DFT results

We ran r2SCAN+rVV10 on a surface Ru atom (bonded to O and 9 Ru, and to Cl of the adsorbate; 1.1 Å below the adsorbate-free surface's top heavy atom; one of 2 alike) beside reacted MoO2Cl2 (split into ClMoO2 (on O and Ru) and Cl (on Ru)) on Ru(0001)-p(2×2)-O (θ = 1/4, hcp sites) (areal coverage of 0.99 per square nanometer) (remark: other products may be lower) and found that its Ru-O bond distance is 2.02 Å, its minimum Ru–Ru bond length is 2.58 Å, its longest Ru–Ru bond length is 2.84 Å and its surface–adsorbate Ru–Cl bond length is 2.44 Å.